| compound | system | theory | remark | result |
|---|---|---|---|---|
| the reaction cyclo[C(CHCH)CHCHCHCH]* → cyclo[C(CHCH)CCHCHCH]* + H* on Ir(211) | - | rev-vdW-DF2 | not checked against measurements | reaction energy relative to isolated adsorbed species, without coadsorbate interactions -0.27 eV |
| reaction C2* → 2 C* on Mo(110) precovered with 10.7 O per nm² | 1.12 nm² cell | r²SCAN+rVV10//rev-vdW-DF2 | not checked against measurements; the layer rearranges into a higher form than its reference, and a lower one may exist; the layer has a lower arrangement that the search missed | reaction energy relative to isolated adsorbed species, without coadsorbate interactions -1.60 eV |
| Ru(0001) with its terrace covered by 1.0 Br per nm² | etch step *Ru + *Br → RuBr(g) (the Ru is an adatom, and takes Br from the terrace), 1.01 nm² cell | rev-vdW-DF2//r²SCAN+rVV10 | not checked against measurements; the open-shell product is less sure | energy of reaction with the products at infinite separation 6.04 eV; E_des (from the most stable adsorbed form found) 5.84 eV |
| a-Si3N4 surface bearing 4.3 NH2 groups and 4.3 NH groups per nm² | reaction N-H* + Si3H8 → N-SiH(SiH3)2* + H2, 1.16 nm² cell | HSE06-D3(BJ)//r²SCAN+rVV10 | not checked against measurements; its edge-sharing tetrahedra may be unusually reactive; one patch of a glass that a learned potential made; the slab has a lower form | reaction energy to the adsorbed products, relative to the separated reactants -0.94 eV; E(separated products) − E(separated reactants) -0.83 eV; reaction energy for desorption of the gaseous product 0.11 eV |
| the reaction CHCHCHCHCH* → CHCHCCHCH* + H* on Si-terminated NiSi2(111) | - | r²SCAN+rVV10//rev-vdW-DF2 | not checked against measurements | reaction energy relative to isolated adsorbed species, without coadsorbate interactions -0.29 eV |
| reaction cyclo[CH(SiH)CHCHCHCH]* → cyclo[CH(Si)CHCHCHCH]* + H* on Ni/Si-terminated NiSi(010) (axes b < a < c) | - | optB88-vdW//rev-vdW-DF2 | not checked against measurements | reaction energy relative to isolated adsorbed species, without coadsorbate interactions 0.42 eV |
| decomposition of adsorbed CC(O)CHC(C)O to adsorbed CC(O)CHCO and adsorbed atomic carbon on the Rh(211) surface | - | r²SCAN+rVV10//rev-vdW-DF2 | not checked against measurements; the slab's lower magnetic state isn't used | reaction energy relative to isolated adsorbed species, without coadsorbate interactions -0.12 eV |
| the reaction CNH* → NH* + C* on Si-terminated NbSi2(10-12) | - | optB88-vdW//rev-vdW-DF2 | not checked against measurements; the surface itself rearranges | reaction energy relative to isolated adsorbed species, without coadsorbate interactions -0.53 eV |
| non-crystalline SiO2 with 4.1 surface OH groups per square nanometer | reaction O-[C3H9Si]* + Hf(MeCp)2Me(OMe) → O-Hf(MeCp)2(OMe)* + [C3H9Si]Me (Hf(MeCp)2Me(OMe) = methoxo(methyl)bis(methylcyclopentadienyl)hafnium) at a full inhibitor layer of (dimethylamino)trimethylsilane (bound by SiMe3(NMe2) + H* → SiC3H9* + C2H7N; 2.8 per nm²), less one molecule per cell,, 1.45 nm² cell | HSE06-D3(BJ)//r²SCAN+rVV10 | not checked against measurements; a spectator ligand has slipped on or left its metal; one patch of a glass that a learned potential made; the slab has a lower form | reaction energy to the adsorbed products, relative to the separated reactants 0.46 eV |
| reaction Co(tmeda)Cl* → Co(tmeda)* + Cl* on Co/Si-terminated CoSi(100) | tmeda: tetramethylethylenediamine | r²SCAN+rVV10//rev-vdW-DF2 | this method puts whole depositions too far uphill; the slab's lower magnetic state isn't used | reaction energy relative to isolated adsorbed species, without coadsorbate interactions 0.57 eV |
| elementary step cyclo[CH(SiI3)CHCHCHCH]* → c-C5H5* + SiI3* on the nickel-terminated δ-Ni2Si(100) surface (cell with b < a < c) | - | rev-vdW-DF2 | not checked against measurements | reaction energy relative to isolated adsorbed species, without coadsorbate interactions -1.42 eV |
| surface reaction SiH3SiH2SiH2_ads → SiH3SiH2_ads + SiH2_ads on C54 TiSi2(111), Si termination | - | rev-vdW-DF2 | not checked against measurements | reaction energy relative to isolated adsorbed species, without coadsorbate interactions -0.07 eV |
| reaction TaBr* → Ta* + Br* on N-terminated ε-TaN(10-11) | - | rev-vdW-DF2 | this method puts whole depositions too far uphill | reaction energy relative to isolated adsorbed species, without coadsorbate interactions 0.40 eV |
| reaction ring-C6* → chain-C6* on Si-terminated IrSi(011) (axes b < a < c) | chain-C6: a chain of bare carbon atoms, ring-C6: a ring of bare carbon atoms | optB88-vdW//rev-vdW-DF2 | not checked against measurements | reaction energy relative to isolated adsorbed species, without coadsorbate interactions -0.38 eV |
| 4H-SiC(0001) with single-bilayer steps and hydrogen passivation everywhere but the reaction site | reaction F* + H* → HF(g) (recombinative desorption) at two neighbouring atoms of a step's edge (C-F and C-H), 2.62 nm² cell | r²SCAN+rVV10 | not checked against measurements; other bonds change too; the surface rearranged as it relaxed | overall reaction energy, products separated 2.57 eV |
| non-crystalline TiO2 with 4.1 surface OH groups per square nanometer | reaction O-H* + MoCl5 → O-MoCl4* + HCl at a full inhibitor layer of aniline (bound by aniline + OH* → C6H6N* + H2O; 2.7 per nm²), 1.46 nm² cell | optB88-vdW//r²SCAN+rVV10 | not checked against measurements; one patch of a glass that a learned potential made | E(separated products) − E(separated reactants) -0.29 eV |
| clean (111) surface of copper | reaction C6H9* + H2 → hexyne + H* at a full inhibitor layer of 3-hexyne (bound by hexyne → C6H9* + ½ H2; 2.7 per nm²), 1.48 nm² cell | rev-vdW-DF2//r²SCAN+rVV10 | r2SCAN+rVV10 missed its lab check on layers' densities and losses | reaction energy to the adsorbed products, relative to the separated reactants -1.05 eV; E(separated products) − E(separated reactants) 0.24 eV; reaction energy for desorption of the gaseous product 1.29 eV |
| bond cleavage in adsorbed CH2CHC yielding CHCHC* + H* on the Mo/Si termination of tetragonal MoSi2(110) | - | rev-vdW-DF2 | not checked against measurements | reaction energy relative to isolated adsorbed species, without coadsorbate interactions 0.08 eV |
| reaction H2O* + Cl* → HCl* + OH* on Al-terminated θ-CuAl2(001) | - | optB88-vdW//rev-vdW-DF2 | not checked against measurements | reaction energy relative to isolated adsorbed species, without coadsorbate interactions 0.50 eV |
| the reaction SiO* → O* + Si* on W(110) | - | optB88-vdW//rev-vdW-DF2 | not checked against measurements | reaction energy relative to isolated adsorbed species, without coadsorbate interactions -1.01 eV |
| clean GaN(10-10) | reaction Ga(CH3)3(g) → Ga(CH3)2* + CH3* (dissociative adsorption; Ga(CH3)2 goes to the N atom and CH3 to the Al atom) at two bonded surface atoms (bare Al and bare N), 1.32 nm² cell | r²SCAN+rVV10 | not checked against measurements | reaction energy ΔE, separated reactants → product -2.54 eV |